DFT results

Within transition-state theory on r²SCAN+rVV10, the reaction O-H* + SiMe3(NMe2) → O-SiMe3* + HNMe2 (SiMe3(NMe2) = (dimethylamino)trimethylsilane) on aminated monoclinic HfO2(001), with 3.8 bridging NH2 and 3.8 bridging OH per nm² (1.06 nm² cell, gas at 10 Pa) (remark: this method missed its lab check on sticking probabilities; an approximate top, which may be no true saddle; the slab has a lower form; with estimated vibrations) is found to have a log10 of the prefactor of the reaction from the adsorbed state in s⁻¹ (250 °C) of 10.1 and a log10 of the rate constant of the reaction from the adsorbed state in s⁻¹ (250 °C) of -8.8.
The reaction [C4H9S]* + MoO2(acac)2 → acac* + [C4H9S]MoO2(acac) (MoO2(acac)2 = bis(acetylacetonato)dioxomolybdenum) at a full inhibitor layer of butanethiol (bound by BuSH → C4H9S* + ½ H2; 5.9 per nm²), less one molecule per cell, on bare Mo(110) (1.54 nm² cell, gas at 10 Pa) was studied in transition-state theory on r²SCAN+rVV10 (remark: not checked against measurements; from a constrained structure, not a true saddle; the top may be a constrained point on the way into the layer; with estimated vibrations), where its log10 of the prefactor of the reaction from the adsorbed state in s⁻¹ (250 °C) equals 12.1 and its log10 of the rate constant of the reaction from the adsorbed state in s⁻¹ (250 °C) equals -16.8.
The reaction [C3H4F3S]* + Hf(NMe2)4 → NMe2* + [C3H4F3S]Hf(NMe2)3 (Hf(NMe2)4 = tetrakis(dimethylamido)hafnium) at a full inhibitor layer of CF3C2H4SH (bound by CF3C2H4SH → C3H4SF3* + ½ H2; 5.7 per nm²) on bare Ru(0001) (1.57 nm² cell, gas at 10 Pa) was studied in transition-state theory on r²SCAN+rVV10 (remark: not checked against measurements; a surface atom is drawn up, over an unknown barrier; an inhibitor lifts off the surface, over an unknown barrier; from a constrained structure, not a true saddle; with estimated vibrations), where its log10 of the prefactor of the reaction from the adsorbed state in s⁻¹ (250 °C) equals 8.6 and its log10 of the rate constant of the reaction from the adsorbed state in s⁻¹ (250 °C) equals -67.8.
The reaction Ru(tmm)(CO)3 → Ru(CO)3* + tmm* (Ru(tmm)(CO)3 = tricarbonyl(trimethylenemethane)ruthenium) on Cu(111) (clean surface) (0.88 nm² slab cell, gas phase at 10 Pa) was studied in transition-state theory on r²SCAN+rVV10 (remark: this method missed its lab check on sticking probabilities; a lower, reacted state exists; crowded by its periodic images; the saddle covers only part of the step; the saddle may be that of another motion; with estimated vibrations), where its log10 of the prefactor of the reaction from the adsorbed state in s⁻¹ (250 °C) equals 14.1 and its log10 of the rate constant of the reaction from the adsorbed state in s⁻¹ (250 °C) equals 12.6.
Within transition-state theory on r²SCAN+rVV10, the reaction [C3H4F3S]* + Hf(NMe2)4 → NMe2* + [C3H4F3S]Hf(NMe2)3 (Hf(NMe2)4 = tetrakis(dimethylamido)hafnium) at a full inhibitor layer of CF3C2H4SH (bound by CF3C2H4SH → C3H4SF3* + ½ H2; 6.1 per nm²), less one molecule per cell, on W(110) (clean surface) (1.48 nm² slab cell, gas phase at 10 Pa) (remark: not checked against measurements; an inhibitor lifts off the surface, over an unknown barrier; from a constrained structure, not a true saddle; the reference layer relaxed to a lower form; with estimated vibrations) is found to have a log10 of the prefactor of the reaction from the adsorbed state in s⁻¹ (250 °C) of 8.5 and a log10 of the rate constant of the reaction from the adsorbed state in s⁻¹ (250 °C) of -58.3.
Within transition-state theory on r²SCAN+rVV10, the reaction [C6H6N]* + Mo(MeCp)(CO)2(NO) → [C6H6N]Mo(MeCp)(CO)(NO)* + CO (Mo(MeCp)(CO)2(NO) = dicarbonyl(methylcyclopentadienyl)(nitrosyl)molybdenum) at a full inhibitor layer of aniline (bound by aniline → C6H6N* + ½ H2; 4.5 per nm²), less one molecule per cell, on bare TiN(100) (1.78 nm² cell, gas at 10 Pa) (remark: not checked against measurements; from a constrained structure, not a true saddle; its electronic state is in doubt; with estimated vibrations) is found to have a log10 of the prefactor of the reaction from the adsorbed state in s⁻¹ (250 °C) of 10.5 and a log10 of the rate constant of the reaction from the adsorbed state in s⁻¹ (250 °C) of -3.4.
Within transition-state theory on r²SCAN+rVV10, the reaction O-[C3H9Si]* + Co(iPr-amd)2 → O-Co(iPr-amd)* + [C3H9Si]iPr-amd (Co(iPr-amd)2 = bis(N,N'-diisopropylacetamidinato)cobalt) at a full inhibitor layer of (dimethylamino)trimethylsilane (bound by SiMe3(NMe2) + H* → SiC3H9* + C2H7N; 2.8 per nm²) on amorphous SiO2 surface with an OH density of 4.1 nm⁻² (1.45 nm² slab cell, gas phase at 10 Pa) (remark: not checked against measurements; a higher saddle may lie on the way; from a constrained structure, not a true saddle; one patch of a glass that a learned potential made; the slab has a lower form; with estimated vibrations) is found to have a log10 of the prefactor of the reaction from the adsorbed state in s⁻¹ (250 °C) of 8.1 and a log10 of the rate constant of the reaction from the adsorbed state in s⁻¹ (250 °C) of -19.4.